orthorhombic La4SbSe3 (Pmmm); N12; DOS within ~0.4 eV of E_F: 0.906 states/eV per atom